Calculated properties

Calculations on the aqueous conversion of [Mn(HO2)2(H2O)4] (octahedral, sextet, ligand bound by 2 O, protonated at O ×2) to [Mn(HO2)2(H2O)3] (trigonal bipyramidal, sextet, ligand bound by 2 O, protonated at O ×2) (balanced by liquid water; ligand, in any protonation state: peroxide) with r2SCAN-D4/SMD//B3LYP-D4 with no outer waters (remark: not checked against measurements) yield a standard Gibbs energy change at 25 °C of -1.0 kJ/mol.

Calculations on the reaction Zn(C2H5)2F* → Zn(C2H5)2* + F* on Mo(110) with harmonic transition-state theory on r2SCAN+rVV10//rev-vdW-DF2 (remark: the same calculation in rev-vdW-DF2 missed its lab check on barriers; the path may not begin at the reactant's pose; no saddle was found on the path) yield a log10 of the backward rate constant in s⁻¹ (300 °C, per site at unit coverages) of 11.5.

With optB88-vdW//r2SCAN+rVV10, we obtain for H2 adsorbed on amorphous Al₂O₃ surface with OH groups at a density of 7.2 nm⁻², following the adsorption step Ru(PhEt)(Et-chd) + O-H* → O-Ru(PhEt)(Et-chd·H)* (in-plane cell area 1.11 nm²) (remark: not checked against measurements; one patch of a glass that a learned potential made; the slab has a lower form) a molecular adsorption energy (negative if bound) of -0.15 eV.

Calculations on the reaction CHNH2* → CHNH* + H* on Si-terminated NiSi2(111) with optB88-vdW//rev-vdW-DF2 (remark: the same calculation in rev-vdW-DF2 missed its lab check) yield an activation barrier from the adsorbed reactant of 0.72 eV.

With r²SCAN, we obtain for an O vacancy in amorphous In-Ga-Zn oxide (In:Ga:Zn = 2:1:2) (161-atom sample no. 7, Fermi level at the conduction band minimum, against ½O2) (remark: a learned potential made the glass; not checked against measurements) a lowest formation energy plus long-range migration barrier (charge +2) of 3.01 eV.

With rev-vdW-DF2//r2SCAN+rVV10, we obtain for the reaction [CH3S]* + MoCl5 → Cl* + [CH3S]MoCl4* at a full inhibitor layer of methanethiol (bound by MeSH → CH3S* + ½ H2; 8.1 per nm²) on clean (110) surface of tungsten (in-plane cell area 1.48 nm²) (remark: not checked against measurements; a lower path may exist; from a constrained structure, not a true saddle) a transition-state energy (relative to the separated reactants) of 0.87 eV.

Calculations on an O vacancy in amorphous Ga-Zn oxide (Ga:Zn = 1:5) (150-atom sample no. 2) with HSE06 (relaxed in HSE06) (remark: a learned potential made the glass; not checked against measurements; the RPA puts such levels lower in energy; corrected for the glass's own relaxation) yield a transition level below conduction band (+2/0, between each charge's most stable site) of 0.16 eV.

Calculations on Si-doped wurtzite Al₀.₇₅Sc₀.₂₅N with Si on 18.8% of cation sites and charge-compensating vacancies on 6.25% of cation sites (0 GPa, Al₂₄Sc₁₂Si₉N₄₈ quasirandom supercell, single configuration) with r2SCAN+rVV10 yield a mean Bader charge of Al of 2.50 e, a mean Bader charge of Si of 3.15 e, a mean Bader charge of Sc of 1.90 e and a mean Bader charge of N of -2.31 e.